Calculated properties

formula & system & method & remark & result \\
\hline
nitrogen vacancy (V_N) in the vicinity of the SiO$_{2}$/GaN(1$\bar{1}$00) interface & GaN side of interface 1, d = 0.5 Å, NN = 3 Ga + 1 Si & hybrid DFT (HSE06) & one site in one model; this method missed its lab check & isotropic 69Ga hyperfine parameter at the most spin-polarized atom in charge state +2 1660.1 MHz \\
N vacancy plus F close to the interface between Si$_{3}$N$_{4}$ and a polar face of GaN & 1.4 Å deep in GaN, interface 1, Ga-face (0001) GaN/Si$_{3}$N$_{4}$ & hybrid DFT (HSE06) & one site in one model; this method missed its lab check & isotropic 69Ga hyperfine parameter at the most spin-polarized atom in charge state +1 1674.4 MHz \\
an O vacancy near the interface of amorphous SiO2 on β-Ga2O3(-201) & 1.0 Å into the β-Ga2O3 from interface 1, at a site bonded to 3 Ga + 1 Si & hybrid DFT (HSE06) & one site in one model; this method missed its lab check & isotropic 69Ga hyperfine parameter at the most spin-polarized atom in charge state +1 2304.8 MHz \\
interstitial gallium near the interface between amorphous Al$_{2}$O$_{3}$ and the underlying amorphous InGaZn$_{4}$O$_{7}$ & 4.7 Å into the amorphous Al2O3 from interface 1, bonded to 5 O at charge +3, bonded to 1 Al + 2 O at charge +1 & hybrid DFT (HSE06) & one site in one model; this method missed its lab check & isotropic 69Ga hyperfine parameter at the most spin-polarized atom in charge state +2 5449.5 MHz \\
H-decorated V_N near the interface between Al$_{2}$O$_{3}$ and GaN(0001) & 0.9 Å deep in GaN, interface 2, N-face (000$\bar{1}$) GaN/Al$_{2}$O$_{3}$ & hybrid DFT (HSE06) & one site in one model; this method missed its lab check & isotropic 69Ga hyperfine parameter at the most spin-polarized atom in charge state +1 955.4 MHz \\
O vacancy in the interfacial region between HfO$_{2}$ and the Ga-terminated GaAs(001) substrate & 0.4 Å into the amorphous HfO2 from interface 2, the lower cation-terminated (001) face of GaAs against HfO2, at a site bonded to 2 Ga + 1 Hf & hybrid DFT (HSE06) & one site in one model; this method missed its lab check & isotropic 69Ga hyperfine parameter at the most spin-polarized atom in charge state +1 541.4 MHz \\